DFT results

Within DD-r2SCANH, KNaBeGeCl$_6$ (space group R3, rhombohedral) ((0001)-plane biaxial strain: -1%) is found to have a calculated lowest direct band-gap energy E$_{dir}$ of 7.223 eV.